First-principles data

We ran r²SCAN on N on O's site in a stack of monoclinic HfO2(010) between TiN(001) electrodes with 7.5 more O per nm² (10.0 Å from the electrode's outer plane at interface 1, in the monoclinic HfO2, at a site bonded to 3 Hf, 9.4×10¹³ per cm²) (remark: one site in one model; not checked against measurements) and found that its defect formation energy for electrons exchanged with the electrode Fermi level, with respect to N2 and O2 molecules is 4.39 eV.